| Crystal | Symmetry | System | Functional | Remark | Result |
|---|---|---|---|---|---|
| potassium fluoride | Fm-3m, No. 225 | -1.6% biaxial strain parallel to (111) | DFT (PBEsol) | - | wavenumber of the lowest-lying optical phonon at the Brillouin zone centre (negative if imaginary) 190.0 cm-1 |
| SeO3 | P6322 | - | DFT (r2SCAN) | doubtful | theoretical E_gap 0.0 eV |
| rocksalt magnesium selenide | - | - | hybrid DFT (HSE06) | - | atomic volume 20 Å³/atom |
| ordered AgGaS0.5Se1.5 | R3m, No. 160 | - | HSE06+D3(BJ) | - | density of states within about 0.2 eV of the Fermi energy 0.623 states/eV per atom |
| VCu3 | Pm-3m | on the lattice of VIr3 | hybrid DFT (HSE06) | without LO-TO splitting | highest optical phonon frequency at Γ 235 cm-1 |
| ordered MoS0.5SeTe0.5 | Pm, No. 6 | - | HSE06+D3 | without LO-TO splitting | highest optical phonon frequency at Γ 421 cm-1 |
| ordered Y3Sn0.5Ge0.5C | Fm-3m, No. 225 | - | DFT (r2SCAN) | - | density of states within about 0.4 eV of the Fermi energy 0.408 states/eV per atom; highest phonon frequency at q = 0 for the cell used in the calculation 500.3 cm-1; ΔH_mix relative to Y3SnC (Pm-3m) and Y3GeC (Pm-3m) 3.746 meV/atom |
| Hf3TiCN3 | Pm-3m | - | DFT (r2SCAN) | - | density of states within about 0.2 eV of the Fermi energy 0.357 states/eV per atom |
| Hf2MnRu | Fm-3m | - | DFT (r2SCAN) | - | atomic volume 16 Å³/atom |
| ordered Sn0.125Ge0.25Si0.625 | Pmm2, No. 25 | under biaxial strain of -3.6% in the (100) plane, other dimensions fixed | PET-OMat-S (machine-learned potential) | - | wavenumber of the lowest-lying optical phonon at the Brillouin zone centre (negative if imaginary) 57.58 cm-1 |
| Sr4GeTeI2 | P2/m, No. 10 | uniaxial strain ∥ [100]: +3%, transverse dimensions constant | DFT (r2SCAN) | - | E_strained − E_unstrained 4.865 meV/atom; longitudinal stress in uniaxial tension (+) or compression (−) 1.305 GPa |
| MgZn7S4Se4 | P3m1 | - | PET-OMat-S (machine-learned potential) | without LO-TO splitting | highest optical phonon frequency at Γ 367 cm-1 |